Computed values

## cubic Cu (Fm3̄m), isolated 0.18 nm thick (100) slab, 1 atomic layer, 300 K, current along [011]
r2SCAN results
remark: not checked against measurements
ballistic conductance per unit width: 3.22 G₀/nm
area-specific ballistic conductance G_bal/A: 1.39 ×10¹⁵ S/m²
specific ballistic conductance (G/A) divided by its bulk value: 1.19
ratio of electrical conductivity to that of the bulk for a common constant relaxation time: 1.32

## SiO₂(101) (α-cristobalite, 4.9 F/nm²), etch step (*O)3SiF + CF4(g) → (*O)2SiF2 + *OCF3 (CF4 breaking the Si-O back bond), 1.63 nm² cell
transition-state theory on rev-vdW-DF2//r²SCAN+rVV10 results
remark: r2SCAN+rVV10 missed its lab check on barriers
log10 of the rate of passage through the TS in s⁻¹ per free site from the gas-phase reactant at 1 Torr and 25 °C: -49.9
log10 of the rate of passage through the TS in s⁻¹ per free site from the gas-phase reactant at 1 Torr and 250 °C: -27.5
log10 of the rate of passage through the TS in s⁻¹ per free site from the gas-phase reactant at 1 Torr and 600 °C: -15.3
log₁₀[k(25 °C)/s⁻¹] for reaction from the adsorbed complex: -42.3
log₁₀[k(250 °C)/s⁻¹] for reaction from the adsorbed complex: -19.1

## Ti + V system (two neutral atoms in free space), lowest electronic state found, relative to the separate atoms
scalar-relativistic r²SCAN results
remark: not checked against measurements; r2SCAN's free Ti atom has a configuration that isn't the lowest in CCSD(T); r2SCAN's free V atom has a configuration that isn't the lowest in CCSD(T)
interaction energy ΔE_int at 1.4 Å: 3.600 eV
interaction energy ΔE_int at 1.5 Å: 0.484 eV
interaction energy ΔE_int at 1.6 Å: -1.075 eV
interaction energy ΔE_int at 1.8 Å: -1.805 eV

## SiO(OH) + F channel of gas-phase SiOF(OH) dissociation
r²SCAN-D4//ωB97X-D3(BJ) results
remark: not checked against measurements
0 K bond dissociation energy: 6.17 eV

## tetragonal Nb₅Pd₄As₄ (I4/m), r2SCAN structure
r2SCAN results
ballistic conductance per unit area across the (001) plane: 0.326 ×10¹⁵ S/m²
ballistic conductance per unit area across the (100) plane: 0.273 ×10¹⁵ S/m²
ballistic conductance per unit area across the (110) plane: 0.271 ×10¹⁵ S/m²
ballistic conductance per unit area across the (101) plane: 0.322 ×10¹⁵ S/m²
ballistic conductance per unit area across the (111) plane: 0.316 ×10¹⁵ S/m²

## GaN, Mg at an interstitial site (Mgᵢ)
DD-RSH-CAM results
shortest Mg–N separation, defect charge +2: 2.02 Å

## the reaction CH2NH* → CHNH* + H* on Si-terminated tetragonal WSi2(112)
optB88-vdW//rev-vdW-DF2 results
remark: the same calculation in rev-vdW-DF2 missed its lab check
activation energy (E_a) relative to the adsorbed reactant state: 1.17 eV
transition-state level on the energy profile, with the gas-phase reactant as zero: -0.67 eV

## clean (010) face of orthorhombic NiSi (Pnma, shortest axis b), surface Si atom (bonded to 4 Ni and Si, and to O of the adsorbate; level with the adsorbate-free surface's top heavy atom) beside reacted MoOCl4 (split into Cl3MoO (on Ni and Si) and Cl (on Si)), coverage 0.89 per nm²
PBEsol ΔSCF on r²SCAN+rVV10 geometries results
remark: its lab check passed, but had no case like this; the thin slab distorts; the surface is metastable, as it has a lower form; other products may be lower
Si 2p3/2 binding energy (referenced to the Fermi level, calibrated to one measured line): 99.98 eV
Si 2p3/2 binding energy shift relative to the substrate peak: 0.22 eV

## gas-phase reaction Cu(acac)2 + NH3 → Cu(NH2)(acac) + Hacac, acac: acetylacetonato
PBE0-D3(BJ) results
remark: not checked against measurements
enthalpy of reaction at 298 K: 100.2 kJ mol⁻¹
reaction entropy at 298 K and 1 bar: 53 J/(mol K)

## Cu₂O(100) slab with 5.6 bridge-bonded OH per nm² (native Cu oxide model), reaction pyridine → C5H4N* + H* (by C-H scission), 1.43 nm² cell, gas at 10 Pa
transition-state theory on r²SCAN+rVV10 results
remark: this method missed its lab check on sticking probabilities; a by-product's leaving isn't counted; the product can fall back, so it assumes a further step that takes 1 s
common logarithm of the net per-site reaction rate in s⁻¹ at 150 °C, competition from other reactions ignored: -8.8
common logarithm of the net per-site reaction rate in s⁻¹ at 250 °C, competition from other reactions ignored: -8.6
common logarithm of the net per-site reaction rate in s⁻¹ at 350 °C, competition from other reactions ignored: -9.1
common logarithm of the net per-site reaction rate in s⁻¹ at 450 °C, competition from other reactions ignored: -9.5

## monoclinic CoGe, r2SCAN structure, axes b < c < a
PBEsol + Boltzmann transport with a constant relaxation time results
remark: the same calculation in r2SCAN missed its lab check on Hall coefficients for a constant mean free path; so anisotropic that a polycrystal's value can lie far from the mean
direction-averaged ordinary low-field Hall coefficient R_H at 295 K (negative for electrons): 0.530 ×10⁻¹⁰ m³/C

## gas-phase ion-pair formation e⁻ + ZnMe(NCO) → Zn(NCO)⁻ + CH3⁺ + e⁻
CCSD(T)//ωB97X-D3(BJ) results
remark: not checked against measurements
0 K thermochemical threshold energy: 10.94 eV

## pristine (110) facet of W, ordered monolayer of the sulfonic acid C4H10O3S (R-SO3H → RSO3* + ½ H2, R = butyl), 4.04 molecules per nm², 2 per cell
BEEF-vdW on rev-vdW-DF2 geometries results
remark: this kind of calculation missed its lab check; such changes were mostly too negative
work function shift relative to the uncoated surface: -3.19 eV

## a free-standing (110) film of 8 cation layers cut from polar orthorhombic (Pca21) Hf0.5Zr0.5O2, polar axis c, Hf and Zr in alternate planes, with 2 H2O taken up on each face per 37 Å² cell
LDA on r²SCAN+rVV10 geometries results
remark: not checked against measurements; sensitive to the arrangement of H
absolute vacuum-level difference between the two surfaces: 0.13 eV

## pristine aluminum (111) substrate, O atom (bonded to C, and to Al of the surface) of intact adsorbed acetic acid, coverage 0.91 per nm²
r²SCAN+rVV10 results
r(O-C): 1.36 Å
O(adsorbate)-Al(surface) bond distance: 1.80 Å
height h above the top non-H atom of the adsorbate-free slab: 1.9 Å

## zirconium-doped wurtzite Al₀.₇₅Sc₀.₂₅N (6.25% of the cation sites) with 2.08% compensating cation vacancies, (0001) film at -3% biaxial strain, one quasi-random Al32Sc12Zr3N48 cell
r²SCAN+rVV10 results
V per cation: 22.29 Å^3
c/a axial ratio: 1.604
mean internal coordinate u: 0.3888
average biaxial film stress σ_f (compressive negative): -10.2 GPa

## SiBCN (amorphous, 8 at% H, model formula Si₂₈B₂₄N₅₄C₈H₁₀), reaction B-N + NH3 → B-NH2 + H-N of one molecule with one B-N bond, at one 1.44 Å bond picked as typical, with the attacked B bonded to 2 N and 1 C, and the leaving N to 2 B and 1 Si at angles of 98° and 129° to the bond
r²SCAN on r²SCAN+rVV10 geometries results
remark: barely checked against measurements; the glass is a bond-switching model; this glass's gap and easiest reactions may be those of defects; probably about 0.2 eV too low, to judge by coupled cluster on molecules; the attacked bond doesn't fully break
TS energy (relative to the isolated molecule and bare glass): 1.23 eV
activation energy relative to the molecule's lowest-energy state next to the bond: 1.24 eV

## amorphous InGaZnO_x (In/Ga/Zn molar ratio 4/1/1), In atom (bonded to 6 O; 3.36 Å from the defect) at interstitial H (charge -1; as a hydroxyl; nearest metals Zn at 2.3 Å, Ga at 2.5 Å, In at 2.5 Å, Zn at 2.7 Å and Ga at 2.8 Å)
HSE06 on r²SCAN geometries results
remark: such values missed their lab check, which had only other elements; a learned potential made the glass; it may ionize in a larger cell; metals trap two of the electrons, and in HSE06 such forms are almost never as stable as charge +1
¹¹⁵In NQCC (C_Q): -183 MHz

## Σ83 (735)[11-2] symmetric tilt grain boundary in fluorite NiSi2
r2SCAN results
minimum Ni-Ni distance: 2.52 Å
shortest Ni-Si contact: 2.22 Å
minimum Si-Si distance: 2.26 Å

## gaseous Zr2(acac)2(OiPr)6, from the crystal with space group P-1, 1 formula unit per primitive cell
rev-vdW-DF2 results
μ: 0.00 D
lowest harmonic vibrational frequency: 14 cm-1
average Zr-O bond distance: 2.108 Å
mean bridged Zr-Zr distance: 3.486 Å

## gaseous Mo(NtBu)2, name: bis(tert-butylimido)molybdenum
ωB97M-V//ωB97X-D3(BJ) results
remark: not checked against measurements; a ground state's spin is unsure
IE_v: 6.41 eV
adiabatic ionization potential: 6.25 eV
vertical electron affinity (VEA): 1.07 eV
adiabatic EA: 1.40 eV

## loss of one H atom from adsorbed CH₂CHCH to the Mo(110) surface, leaving CHCHCH* and H*
harmonic transition-state theory on optB88-vdW//rev-vdW-DF2 results
remark: the same calculation in rev-vdW-DF2 missed its lab check on barriers
log10 of the rate constant of the forward reaction in s⁻¹ at 200 °C: 10.0
log10 of the rate constant of the forward reaction in s⁻¹ at 300 °C: 10.6
log10 of the rate constant of the forward reaction in s⁻¹ at 400 °C: 11.0
log10(k_rev/s⁻¹) at 300 °C, per site at unit coverages: 5.9

## one sodium atom on an unsupported 1H-phase MoTe₂ monolayer with one tellurium vacancy on the upper side, where it lands from above, in a periodic sheet of 62 atoms
r²SCAN+rVV10 results
ε_HOMO relative to E_vac on the atom's side: -4.49 eV
lowest unoccupied molecular orbital (LUMO) energy with respect to the vacuum on the atom's side of the sheet: -3.84 eV

## cubic AlSb (F4̄3m), intrinsic SF on (111), under 3% compressive strain along the plane's normal, counting the work against that constant stress, repeated every 48 Å
r2SCAN results
remark: not checked against measurements; a shift away from the gap comes only from the repetition
calculated bandgap narrowing: 0.019 eV
valence band maximum relative to that of the perfect crystal: -0.006 eV
conduction band offset relative to the perfect crystal (positive upward): -0.025 eV

## rock salt Al0.67Sc0.33N with Gd on 8.33% of the cation sites, stress-free, one quasi-random Al28Sc16Gd4N48 cell
PBEsol results
remark: the same calculation in r2SCAN+rVV10 missed its lab check
energy referenced to the wurtzite polymorph: 86.2 meV per formula unit

## orthorhombic Al₃Ni (Pnma), Ni_Al-V_Al pair
PBEsol + transition-state theory with r²SCAN vibrations results
remark: the same calculation in r2SCAN missed its lab check on diffusion in compounds; its lowest form is Ni vacancy plus 2 × Ni on Al's site; a lower path may exist
log10 of the defect diffusion coefficient along the c axis in cm²/s at 300 °C: -13.1

## MgBr⁺ + OH + 2e⁻ channel in electron ionization of gas-phase MgBr(OH)
ωB97M-V//ωB97X-D3(BJ) results
remark: not checked against measurements
0 K thermochemical threshold energy: 12.17 eV

## gas-phase abstraction Mo((CH3)3CN)2(N(CH3)2)2 + H → Mo(CH3C(CH2)(CH3)N)((CH3)3CN)(N(CH3)2)2 + H2
PW6B95-D3(BJ)//ωB97X-D3(BJ) results
remark: the same calculation in ωB97M-V missed its lab check on transition metals' reaction enthalpies; a species has a lower, rearranged form
ΔH_rxn at 298 K: -5.3 kJ mol⁻¹

## tetragonal (P42/nmc) phase of ZrO₂ doped with Sr on 3.12% of cation sites, with 1.56% of the O sites vacant for charge compensation, clamped to the polar phase's (001) plane at -3% biaxial strain, in its own lowest orientation, one quasi-random Zr31SrO63 cell
r2SCAN results
remark: not checked against measurements
⟨ε_∞⟩: 5.00

## non-crystalline In-Ga oxide of metal composition In:Ga = 1:2, In atom (bonded to 5 O; 2.86 Å from the defect) at interstitial H (charge +1; as a hydroxyl; nearest metals Ga at 2.5 Å, In at 2.6 Å, In at 2.6 Å, In at 2.9 Å and In at 2.9 Å)
LAK on r²SCAN geometries results
remark: such values missed their lab check, which had only other elements; a learned potential made the glass; includes a lasting rearrangement of the glass; the sign means little, as η is near 1
¹¹⁵In NQCC (C_Q): -183 MHz

## InP, Li-on-In substitution (Li_In)
HSE06 results
remark: may be too deep
E(-/2-) - E_VBM: 0.36 eV
E_CBM - E(-/2-): 1.06 eV

## reaction BBr₂I(g) + e⁻ → BBrI(g) + Br⁻(g)
B2GP-PLYP-D3(BJ)//ωB97X-D3(BJ) results
remark: not checked against measurements
0 K thermochemical threshold energy: 0.93 eV